[r²SCAN0] orthorhombic Ba2SiO4 in Pnma: low-frequency dielectric constant = 15.2
[r²SCAN+U, with HSE06's ε∞] La2NiTiO6 in P-1: low-frequency dielectric constant = 53.5
[r²SCAN] Si16C17 in P31m: low-frequency dielectric constant = 9.9
[r²SCAN+rVV10] SrThP2 in I41/amd: low-frequency dielectric constant = 33.6
[r²SCAN+U] ordered W0.5Mo0.5O3 in P21/c: low-frequency dielectric constant = 106.7
[r²SCAN] HBO2 in P21: low-frequency dielectric constant = 6.4; vs experiment: HBO2 (HBO2-II, P21/c): static permittivity 4.21 (ceramic, microwave frequency, 94.7% dense, cold sintered at 120 °C)
[GGA-PBEsol] ordered LaGa1.5Al0.5N3 in P1: low-frequency dielectric constant = 19.4
[r²SCAN] Zr3TaO3NS4 in P21: low-frequency dielectric constant = 18.3